Calculated properties

[DFT-r2SCAN] InGaNSb (P3m1), under an applied pressure of 6 GPa: atomic volume = 19 A^3/atom
[HISS] φ-AgIn2 (I4/mcm), -0.75% uniaxial strain along [001]: computed band gap = 0.0 eV [measured: unstrained AgIn2 (C16, I4/mcm): band gap 0 eV (a metal, no gap)]
[MACE-MPA-0 (machine-learned potential)] K2Cu (P6/mmm): atomic volume = 39 A^3/atom
[HSE06+D3] C4H5NO3 (P212121), at 3 GPa: computed minimum vertical band gap = 5.713 eV